Calculations on Fe$_7$Ni$_5$ (P4/mmm, #123) with r²SCAN yield a crystal density of 8.38 g/cc, a formation energy ΔE$_{cp}$ relative to the most competing phases of 15 meV per atom, a cohesive energy of 4.74 eV/atom and a total density of states (TDOS) at E$_F$ of 0.63 per eV per atom.